With B2GP-PLYP-D3(BJ)//ωB97X-D3(BJ), we obtain for dissociative electron attachment to gas-phase CoH$_{2}$ yielding CoH⁻ + H (remark: not checked against measurements; a ground state's spin is unsure) an E$_{th}$ (thermochemical, 0 K) of 2.16 eV. Calculations on the gas-phase dissociative ionization e⁻ + AlBrI2 → AlI2⁺ + Br + 2 e⁻ with B2GP-PLYP-D3(BJ)//ωB97X-D3(BJ) (remark: not checked against measurements) yield an E$_{th}$ (thermochemical, 0 K) of 11.19 eV. With ωB97M-V//ωB97X-D3(BJ), we obtain for the gas-phase dissociative electron attachment e⁻ + GeH3Et → GeH2Et⁻ + H (remark: not checked against measurements) an E$_{th}$ (thermochemical, 0 K) of 2.09 eV. With PBE0-D3(BJ)//ωB97X-D3(BJ), we obtain for the gas-phase dissociative ionization e⁻ + Mn(EtCp)2 → Mn(EtCp) + EtCp⁺ + 2 e⁻ (remark: not checked against measurements; a ground state's spin is unsure) an E$_{th}$ (thermochemical, 0 K) of 10.37 eV. Calculations on the gas-phase dissociative ionization e⁻ + SnMe3(OSiMe3) → SnMe2(OSiMe3) + CH3⁺ + 2 e⁻ with ωB97M-V//ωB97X-D3(BJ) (remark: not checked against measurements) yield an E$_{th}$ (thermochemical, 0 K) of 12.71 eV. Calculations on I⁺ fragment ion production via e⁻ + SiClI → SiCl + I⁺ + 2e⁻ in the gas phase with B2GP-PLYP-D3(BJ)//ωB97X-D3(BJ) (remark: not checked against measurements) yield an E$_{th}$ (thermochemical, 0 K) of 13.19 eV. Calculations on dissociative ionisation of gas-phase Ge$_{2}$H$_{6}$ by electron impact, giving GeH$_{3}$⁺, neutral GeH$_{3}$ and 2 outgoing electrons with ωB97M-V//ωB97X-D3(BJ) (remark: not checked against measurements) yield an E$_{th}$ (thermochemical, 0 K) of 10.80 eV. Calculations on the gas-phase dissociative electron attachment e⁻ + C2H3F → CHF=CH + H⁻ (parent molecule: fluoroethylene) with r²SCAN-D4//ωB97X-D3(BJ) (remark: not checked against measurements) yield an E$_{th}$ (thermochemical, 0 K) of 4.01 eV. With B2GP-PLYP-D3(BJ)//ωB97X-D3(BJ), we obtain for the gas-phase dissociative ionization e⁻ + Zn(OMe) → Zn⁺ + OCH3 + 2 e⁻ (remark: not checked against measurements) an E$_{th}$ (thermochemical, 0 K) of 10.48 eV. With r²SCAN-D4//ωB97X-D3(BJ), we obtain for the gas-phase dissociative electron attachment e⁻ + Ni(MeCp)(OH) → Ni(OH)⁻ + MeCp (remark: not checked against measurements; a ground state's spin is unsure) an E$_{th}$ (thermochemical, 0 K) of 2.44 eV. Calculations on dissociative ionisation of gas-phase CF$_{2}$BrCF$_{2}$Br by electron impact, giving CF$_{2}$Br⁺, neutral CF$_{2}$Br and 2 outgoing electrons (parent molecule: 1,2-dibromotetrafluoroethane) with CCSD(T)//ωB97X-D3(BJ) yield an E$_{th}$ (thermochemical, 0 K) of 12.16 eV. With ωB97M-V//ωB97X-D3(BJ), we obtain for Cl⁺ fragment ion production via e⁻ + AlFCl$_{2}$ → AlFCl + Cl⁺ + 2e⁻ in the gas phase (remark: not checked against measurements) an E$_{th}$ (thermochemical, 0 K) of 18.02 eV. With CCSD(T)//ωB97X-D3(BJ), we obtain for the gas-phase ion-pair formation e⁻ + AlH(nPr) → Al(nPr)⁺ + H⁻ + e⁻ (remark: not checked against measurements) an E$_{th}$ (thermochemical, 0 K) of 8.70 eV. Calculations on the gas-phase dissociative ionization e⁻ + GeH2Me → GeHMe⁺ + H + 2 e⁻ with B2GP-PLYP-D3(BJ)//ωB97X-D3(BJ) (remark: not checked against measurements) yield an E$_{th}$ (thermochemical, 0 K) of 10.65 eV. With ωB97M-V//ωB97X-D3(BJ), we obtain for loss of a neutral Ag atom on electron ionization of gaseous Ag(CO) to leave CO⁺ and 2 free electrons (remark: not checked against measurements) an E$_{th}$ (thermochemical, 0 K) of 14.24 eV. Calculations on electron-impact cracking of TaCl(NH$_{2}$) gas to Ta(NH$_{2}$)⁺ + Cl + 2e⁻ with PBE0-D3(BJ)//ωB97X-D3(BJ) (remark: not checked against measurements; a ground state's spin is unsure) yield an E$_{th}$ (thermochemical, 0 K) of 11.76 eV. With ωB97M-V//ωB97X-D3(BJ), we obtain for the gas-phase dissociative electron attachment e⁻ + GeCp(OH) → Ge(OH) + Cp⁻ (remark: not checked against measurements) an E$_{th}$ (thermochemical, 0 K) of 0.99 eV. Calculations on the gas-phase dissociative electron attachment e⁻ + SnMeEt → SnEt + CH3⁻ with B2GP-PLYP-D3(BJ)//ωB97X-D3(BJ) (remark: not checked against measurements) yield an E$_{th}$ (thermochemical, 0 K) of 2.37 eV. With B2GP-PLYP-D3(BJ)//ωB97X-D3(BJ), we obtain for the gas-phase dissociative ionization e⁻ + i-C3F7OCH3 → CH3OCFCF3⁺ + CF3 + 2 e⁻ (parent molecule: heptafluoroisopropyl methyl ether) (remark: this method's mean absolute error is over its lab check's limit) an E$_{th}$ (thermochemical, 0 K) of 11.08 eV. Calculations on the gas-phase dissociative ionization e⁻ + ZnMe(SMe) → ZnMe + SMe⁺ + 2 e⁻ with PBE0-D3(BJ)//ωB97X-D3(BJ) (remark: not checked against measurements) yield an E$_{th}$ (thermochemical, 0 K) of 12.42 eV. With B2GP-PLYP-D3(BJ)//ωB97X-D3(BJ), we obtain for the gas-phase dissociative ionization e⁻ + Si(allyl)F3 → Si(allyl)F2 + F⁺ + 2 e⁻ (remark: not checked against measurements) an E$_{th}$ (thermochemical, 0 K) of 24.16 eV. With B2GP-PLYP-D3(BJ)//ωB97X-D3(BJ), we obtain for the formation of the SnH(OH)2⁺/H⁻ ion pair in electron collisions with free SnH2(OH)2 molecules (remark: not checked against measurements) an E$_{th}$ (thermochemical, 0 K) of 10.13 eV. With r²SCAN-D4//ωB97X-D3(BJ), we obtain for the gas-phase dissociative electron attachment e⁻ + CCl2I2 → CClI2⁻ + Cl (remark: not checked against measurements) an E$_{th}$ (thermochemical, 0 K) of 0.36 eV. Calculations on O⁻ formation from gaseous ReO$_{2}$F$_{2}$ by electron-induced ion-pair dissociation, leaving ReOF$_{2}$⁺ with CCSD(T)//ωB97X-D3(BJ) (remark: not checked against measurements; some of this molecule's thresholds have a large triples correction; a ground state's spin is unsure) yield an E$_{th}$ (thermochemical, 0 K) of 13.89 eV. Calculations on the gas-phase dissociative electron attachment e⁻ + NMe2Pr → (CH3)2NCH2CH2⁻ + CH3 (parent molecule: N,N-dimethylpropylamine) with PBE0-D3(BJ)//ωB97X-D3(BJ) (remark: not checked against measurements) yield an E$_{th}$ (thermochemical, 0 K) of 3.59 eV. Calculations on the gas-phase ion-pair formation e⁻ + InMe2(NiPr2) → InMe2⁻ + NiPr2⁺ (rearranged) + e⁻ with ωB97M-V//ωB97X-D3(BJ) (remark: not checked against measurements) yield an E$_{th}$ (thermochemical, 0 K) of 6.55 eV. With r²SCAN-D4//ωB97X-D3(BJ), we obtain for the gas-phase ion-pair formation e⁻ + AlMe2(NEtMe) → AlMe2⁻ + NEtMe⁺ (rearranged) + e⁻ (remark: not checked against measurements) an E$_{th}$ (thermochemical, 0 K) of 8.39 eV. With r²SCAN-D4//ωB97X-D3(BJ), we obtain for the gas-phase dissociative electron attachment e⁻ + GeF4(NMe3) → GeF4⁻ + NMe3 (remark: not checked against measurements) an E$_{th}$ (thermochemical, 0 K) of -0.53 eV. With r²SCAN-D4//ωB97X-D3(BJ), we obtain for the gas-phase dissociative ionization e⁻ + ZnMe(OCH2CF3) → Zn(OCH2CF3) + CH3⁺ + 2 e⁻ (remark: not checked against measurements) an E$_{th}$ (thermochemical, 0 K) of 13.18 eV. With B2GP-PLYP-D3(BJ)//ωB97X-D3(BJ), we obtain for the gas-phase dissociative ionization e⁻ + Rh(acac)(chd) → Rh(chd)⁺ + acac + 2 e⁻ (acac: acetylacetonato, chd: 1,3-cyclohexadiene) (remark: not checked against measurements) an E$_{th}$ (thermochemical, 0 K) of 10.45 eV. Calculations on the gas-phase ion-pair formation e⁻ + SeCl(NEtMe) → Se(NEtMe)⁺ + Cl⁻ + e⁻ with ωB97M-V//ωB97X-D3(BJ) (remark: not checked against measurements) yield an E$_{th}$ (thermochemical, 0 K) of 6.59 eV. Calculations on the gas-phase dissociative electron attachment e⁻ + ZnH(NMe2) → ZnH + NMe2⁻ with ωB97M-V//ωB97X-D3(BJ) (remark: not checked against measurements) yield an E$_{th}$ (thermochemical, 0 K) of 2.48 eV.